C1 Ta3 (R-3m, No. 166) was studied in DFT (r2SCAN), where its atomic volume equals 15.1 Å³/atom.
As1 P3 Y5 (Cm, No. 8) was studied in DFT (r2SCAN), where its atomic volume equals 25.3 Å³/atom.